DFT (r2SCAN) run on La₂MnIr₃P₄ (P4̄m2) finished: logarithmic volume derivative of the magnetic moment = 0.76, incompressibility K = 153 GPa